First-principles data

Compound, Symmetry, Case, Method, Remark, Result
Ir(acac)(CO)2* → Ir(CO)2* + acac* on Ir(111)/CO (5.6 CO per nm²), -, "1.61 nm² cell, acac: acetylacetonate", harmonic transition-state theory on rev-vdW-DF2, "this method missed its lab check on clean surfaces' barriers; DFT didn't follow the whole path; may be too fast, as any rise to the separated fragments isn't counted", "log10 of the rate constant of the forward reaction in s⁻¹ at 200 °C 2.8; log10 of the rate constant of the forward reaction in s⁻¹ at 300 °C 4.6; log10 of the rate constant of the forward reaction in s⁻¹ at 400 °C 5.9; log10(sr) at 300 °C, with sr the reactive sticking coefficient without blocking by the layer 0.0"
monoclinic HfO2, P21/c, "Si on Hf's site next to W on Hf's site, charge +1, spin 1/2, about C1 symmetry, nucleus: W with 7 O at 1.91 to 2.22 Å, part of the defect and with the most spin", PBEsol on HSE06 geometries, -, atomic spin population (Voronoi partitioning) 0.672 electrons
vacuum-separated Hf0.5Zr0.5O2 (011) slab containing 12 cation planes and constructed from the non-centrosymmetric orthorhombic structure (space group Pca2_1), -, "polar axis c, Hf and Zr in alternate planes, with 3 H2O taken up on each face and 1 × (H⁺ taken off on the positive face and H⁺ added on the negative face) per 37 Å² cell", r2SCAN+rVV10, not checked against measurements, "surface energy σ (mean of both faces, relative to the crystal and free H2O at 0 K) -0.11 J/m2; ΔE vs. bulk m-phase (P21/c) and free H2O at 0 K 17.2 meV per cation"
interstitial oxygen in amorphous InGaZnO4, -, "at a site where it rests at charge 0 as a peroxide ion, with O bonded to Ga at 1.95 Å, Ga at 2.16 Å, and O bonded to Zn at 1.99 Å, Ga at 2.03 Å", HSE06 hybrid DFT, "a learned potential made the glass; not checked against measurements, and a related check on crystals missed; a single hole may be bound too weakly; one site in one model; includes a lasting rearrangement of the glass", effective two-electron correlation energy (U_eff) -1.62 eV
B1 MgO, -, "(F_O–Al_Mg) defect complex, charge 0, atom: Al with 5 O at 1.92 to 2.22 Å, part of the defect", PBEsol ΔSCF on r2SCAN geometries, "such values missed their lab check, which had only other elements", Al 2p binding energy minus that of aluminum substituting for magnesium in charge state +1 -2.11 eV
"hydroxylated m-ZrO2(-111) (2.3 terminal OH, 2.3 bridging OH and 2.3 H2O per nm²)", -, "reaction O-H* + Ta(NMe2)5 → O-Ta(NMe2)4* + HNMe2 (first ligand exchange), 1.33 nm² cell", HSE06-D3(BJ)//r2SCAN+rVV10, "r2SCAN+rVV10 missed its lab check on barriers; the path ends above the lowest product, and the step's own rise may be far lower", overall energy barrier including desorption (largest rise from any state to a later one) 0.58 eV
wurtzite GaN, P63mc, "(Be_i–P_N) defect complex, charge +1, spin 1/2, about Cs symmetry", PBEsol on HSE06 geometries, this charge is never the stable one, N↑ − N↓ summed over all Be atoms 0.23 electrons; N↑ − N↓ summed over all Ga atoms 0.30 electrons; N↑ − N↓ summed over all N atoms 0.44 electrons; N↑ − N↓ summed over all P atoms 0.03 electrons
α-quartz SiO2, P3221, "(Li_i–Ga_Si) defect complex, charge -1, spin 1/2, about C1 symmetry, nucleus: Si with 4 O at 1.58 to 1.64 Å, 3.39 Å from the atom with the most spin", r2SCAN on HSE06 geometries, this charge is never the stable one, atomic spin population (Voronoi partitioning) 0.003 electrons